Si<sub>2</sub> on δ-Ni<sub>2</sub>Si(100), Ni-terminated, in the b < a < c axis setting was studied in rev-vdW-DF2, where its closest Si(ads)–Ni(surf) contact equals 2.32 Å, its shortest adsorbate-surface Si-Si bond length equals 2.60 Å and its d_Si–Si of the adsorbed species equals 2.50 Å.